Computed values

formula & case & functional & remark & stable charge with the Fermi level at the VBM of 4H-SiC [e] & stable charge with the Fermi level at the CBM of 4H-SiC [e] \\
\hline
silicon substituted for carbon near the interface of SiO2 with the (11-20) face of 4H-SiC & 0.3 Å into the 4H-SiC from interface 2, at a site bonded to 1 O + 3 Si & TASK & one site in one model; shallow levels aren't counted; includes a wider rearrangement of the stack; its depth differs with its charge & 2 & 0.00 \\